{"formula": "SnTe2Se6", "sg": "C2/m", "xc": "r2SCAN+rVV10", "layer exfoliation energy [meV/Å²]": 18.6, "layer exfoliation energy (ΔE_exf) [meV per atom]": 82, "monolayer IP [eV]": 5.64}